With optB88-vdW, we obtain for a neutral Mo-on-Se antisite defect in MoSSe (P-6m2) (24-atom cell, from the pure elements) (remark: doubtful: it includes the strain energy of another functional's geometry) an E_form of 4.41 eV.
With PBE+D3(BJ), we obtain for a neutral W-on-Mo antisite defect in WMoS₃Se (P3m1) (24-atom cell, from the pure elements) an E_form of 0.16 eV.